Q: What does DFT (r2SCAN) give for Ba3ZnAl4 in Pmmn?
A: The interband ε2 (0.5 eV) is 17, the interband ε2 (0.75 eV) is 15, the interband ε2 (1 eV) is 23, the interband ε2 (1.25 eV) is 24, the interband ε2 (1.5 eV) is 22 and the interband ε2 (2 eV) is 19.

Q: What does DFT (r2SCAN) give for ScCuAg₂ in #119?
A: The permittivity at 633 nm (ε1) is -2.9 and the permittivity at 633 nm (ε2) is 11.

Task: estimate the hybrid DFT (HSE06) result for C₂₂H₁₆N₂ in #2.
Answer: calculated band gap 3.05 eV

Task: estimate the DFT (r2SCAN) result for CaScAuSn in #216.
Answer: unscreened plasma energy of free electrons 4.10 eV, lowest plasmon 12.03 eV, sunlight absorbed by an opaque piece 45 %, daylight through a 10 nm film 28 % and mean interband ε2 from 800 to 2500 nm 26

Task: estimate the DFT (r2SCAN) result for SrLaAg₁₀ in #47.
Answer: mean Bader basin volume (Sr) 20.3 Å³, mean Bader basin volume (La) 24.4 Å³ and mean Bader basin volume (Ag) 21.2 Å³

Task: estimate the DFT (r2SCAN) result for MgCu₅ in #189.
Answer: shear modulus 42.5 GPa, Young's modulus 113 GPa, Poisson ratio 0.34, density 7.59 g/cm³, hydrostatic bulk modulus 113 GPa and universal anisotropy index 0.31

Q: What does DFT (r2SCAN) give for Ag₂In in #63?
A: The reflectance (450 nm) is 70 %, the reflectance (550 nm) is 65 %, the reflectance (633 nm) is 63 % and the reflectance (650 nm) is 66 %.

Task: estimate the hybrid DFT (HSE06) result for YCu₆O₈ in #225.
Answer: calculated gap of one spin 2.53 eV

Task: estimate the r²SCAN+U result for Pu₂TiF₈ in #12.
Answer: largest spin moment within a sphere 4.49 μB

Q: What does DFT (r2SCAN) give for Ta₃GeC in #63?
A: The interband ε2 (0.5 eV) is 44, the interband ε2 (0.75 eV) is 37, the interband ε2 (1 eV) is 43, the interband ε2 (1.25 eV) is 39, the interband ε2 (1.5 eV) is 32 and the interband ε2 (2 eV) is 21.

Q: What does DFT (r2SCAN) give for TaMnFe₂C in #123?
A: The absorption of a small sphere in water (400 to 700 nm) is 8.5 μm²/μm³ and the absorption of a small sphere in water (700 to 1350 nm) is 3.0 μm²/μm³.

Q: What does r²SCAN+rVV10 give for Rb₂InAcCl₆ in #14?
A: The nearest neighbours (Ac–Cl) is 2.87 Å, the nearest neighbours (In–Cl) is 3.12 Å and the nearest neighbours (Rb–Cl) is 3.25 Å.

Q: What does r²SCAN+U give for Cu5Cr2O2(PO4)4 in C2?
A: The volume is 11.0 Å³/atom.

Q: What does DFT (r2SCAN) give for HoPdGa₂ in #63?
A: The electrons per atom (filled shells, Ho 5d) is 2.1, the band centre from the Fermi level (filled shells, Ho 5d) is -2.60 eV, the electrons per atom (filled shells, Pd 4d) is 9.2, the band centre from the Fermi level (filled shells, Pd 4d) is -3.56 eV, the electrons per atom (filled shells, Ga 4s) is 1.1 and the band centre from the Fermi level (filled shells, Ga 4s) is -6.74 eV.

Q: What does r²SCAN+U give for LaMgNiFeO6 in Pc?
A: The field gradient Vzz (La) is -11.7 ×10²¹ V/m², the field gradient's asymmetry (La) is 0.14, the quadrupole coupling size (La) is 58.5 MHz, the highest NQR line (La) is 12.5 MHz, the field gradient Vzz (Mg) is 0.73 ×10²¹ V/m² and the field gradient's asymmetry (Mg) is 0.35.

Q: What does DFT (r2SCAN) give for Ho₂Si₄CN₆ in #14?
A: The volume is 11.6 Å³/atom.

Task: estimate the r²SCAN+rVV10 result for Cs₂EuAt₄ in #139.
Answer: mean electron effective mass 0.29 m_e

Q: What does r²SCAN+rVV10 give for lanthanum yttrium sulfide (LaYS₃) in #11?
A: The energy above hull is 38 meV/atom, the cohesive energy is 6.02 eV/atom and the density is 4.31 g/cm³.

Task: estimate the r²SCAN + spin-orbit coupling result for C6H11N9O10 in P21.
Answer: valence spin splitting 0.00 meV and conduction spin splitting 0.00 meV

Task: estimate the DFT (r2SCAN) result for CoIr3 in P4/mmm.
Answer: site moments (Co) 1.91 μB

Q: What does DFT (r2SCAN) give for MgZrIr4Zn2 in P4/mmm?
A: The wavelength (dip in reflectance) is 650 nm and the reflectance (dip in reflectance) is 47 %.

Task: estimate the DFT (r2SCAN) result for Hf₃Fe₂Ru in #123.
Answer: wavelength (dip in reflectance) 540 nm and reflectance (dip in reflectance) 47 %

Task: estimate the DFT (r2SCAN) result for CaCu3Zn2 in Cmcm.
Answer: absorption of a small sphere in water (400 to 700 nm) 24 μm²/μm³ and absorption of a small sphere in water (700 to 1350 nm) 3.0 μm²/μm³

Task: estimate the DFT (r2SCAN) result for CaLaPd4Ge2 in P-6m2.
Answer: permittivity at 633 nm (ε1) -2.5 and permittivity at 633 nm (ε2) 6.4

Task: estimate the DFT (r2SCAN) result for CaScAu₂Ga₂ in #164.
Answer: calculated band gap 0.00 eV

Q: What does DFT (r2SCAN) give for Y₂MgZn₄Ga₃ in #115?
A: The permittivity at 633 nm (ε1) is 0.63 and the permittivity at 633 nm (ε2) is 22.

Q: What does DFT (r2SCAN) give for LaGaSi in #51?
A: The electrons per atom (filled shells, Ga 4p) is 2.2, the band centre from the Fermi level (filled shells, Ga 4p) is -2.92 eV, the electrons per atom (filled shells, Si 3p) is 2.8 and the band centre from the Fermi level (filled shells, Si 3p) is -3.56 eV.

Task: estimate the DFT (r2SCAN) result for ZrRhPd in Cmmm.
Answer: interband ε2 (0.5 eV) 23, interband ε2 (0.75 eV) 18, interband ε2 (1 eV) 23, interband ε2 (1.25 eV) 32, interband ε2 (1.5 eV) 30 and interband ε2 (2 eV) 26

Task: estimate the DFT (r2SCAN) result for BaAuZn₂ in #160.
Answer: reflectance (450 nm) 37 %, reflectance (550 nm) 62 %, reflectance (633 nm) 64 % and reflectance (650 nm) 64 %

Q: What does DFT (r2SCAN) give for Ba₂Ni₃Ge₂ in #51?
A: The formation energy is -0.38 eV/atom.

Task: estimate the r²SCAN+U result for Rb3CeBr6 in P21/c.
Answer: band centre from the valence band top (filled shells, Br 4p) -2.21 eV

Task: estimate the r²SCAN+U result for Ba₃Fe₂PtO₉ in #164.
Answer: electrons per atom (filled shells, Ba 5p) 5.9, band centre from the Fermi level (filled shells, Ba 5p) -10.52 eV, electrons per atom (filled shells, Fe 3d) 5.7, band centre from the Fermi level (filled shells, Fe 3d) -5.49 eV, electrons per atom (filled shells, Pt 5d) 7.2 and band centre from the Fermi level (filled shells, Pt 5d) -5.15 eV